Simulation summary

| Crystal | Symmetry | Theory | Bulk modulus [GPa] |
|---|---|---|---|
| Be15TlGe16P32 | P-4 | r2SCAN | 89 |
| Eu5Zr3S12 | P-62m | r2SCAN | 66 |
| Cs8K8Pb15TcCl48 | P1 | r²SCAN+rVV10 | 24 |
| Ca2Ni3 | Cmce | r2SCAN | 76 |